DFT results

Formula	Space group	Functional	Result
(NH4)2Cd3(SO4)3(OH)2·2H2O	Cmc2_1	r2SCAN+rVV10	number of 3p electrons per sulfur atom in filled states 1.2; sulfur 3p band centre (filled states only, valence band top at zero) -6.06 eV; number of 2p electrons per oxygen atom in filled states 5.0; oxygen 2p band centre (filled states only, valence band top at zero) -2.99 eV
RbAg2MoBr8	P-1	r2SCAN+U+rVV10	number of 4p electrons per rubidium atom in filled states 6.0; E_F-referenced center of mass of the occupied Rb 4p partial DOS -9.70 eV; number of 4d electrons per silver atom in filled states 9.8; E_F-referenced center of mass of the occupied Ag 4d partial DOS -2.86 eV; number of 4d electrons per molybdenum atom in filled states 4.6; E_F-referenced center of mass of the occupied Mo 4d partial DOS -2.92 eV
CsEuFeO3	Cmcm	r2SCAN+U	number of 3d electrons per iron atom in filled states 5.9; E_F-referenced center of mass of the occupied Fe 3d partial DOS -6.44 eV; number of 2p electrons per oxygen atom in filled states 5.0; E_F-referenced center of mass of the occupied O 2p partial DOS -4.22 eV
NbNiRuRh	Pmmm	DFT (r2SCAN)	number of 4d electrons per niobium atom in filled states 4.1; E_F-referenced center of mass of the occupied Nb 4d partial DOS -3.24 eV; number of 3d electrons per nickel atom in filled states 8.7; E_F-referenced center of mass of the occupied Ni 3d partial DOS -2.08 eV; number of 4d electrons per ruthenium atom in filled states 7.3; E_F-referenced center of mass of the occupied Ru 4d partial DOS -2.71 eV
O6Pt2Zn	P-31m	DFT (r2SCAN)	number of 3d electrons per zinc atom in filled states 9.9; E_F-referenced center of mass of the occupied Zn 3d partial DOS -4.93 eV; number of 5d electrons per platinum atom in filled states 7.4; E_F-referenced center of mass of the occupied Pt 5d partial DOS -4.47 eV; number of 2p electrons per oxygen atom in filled states 4.8; E_F-referenced center of mass of the occupied O 2p partial DOS -3.82 eV
HgGa2Br8	C2/c	r2SCAN+rVV10	number of 5d electrons per mercury atom in filled states 10; mercury 5d band centre (filled states only, valence band top at zero) -5.61 eV; number of 4s electrons per gallium atom in filled states 1.0; gallium 4s band centre (filled states only, valence band top at zero) -7.16 eV; number of 4p electrons per gallium atom in filled states 1.6; number of 4p electrons per bromine atom in filled states 5.3
Mg2Y3Zr2	Cmmm	DFT (r2SCAN)	number of 4d electrons per yttrium atom in filled states 2.2; E_F-referenced center of mass of the occupied Y 4d partial DOS -1.12 eV; number of 4d electrons per zirconium atom in filled states 3.2; E_F-referenced center of mass of the occupied Zr 4d partial DOS -1.21 eV
C3I10Pr7	P-1	r2SCAN+rVV10	number of 5d electrons per praseodymium atom in filled states 2.1; number of 2p electrons per carbon atom in filled states 3.1; number of 5p electrons per iodine atom in filled states 5.3; E_F-referenced center of mass of the occupied I 5p partial DOS -4.34 eV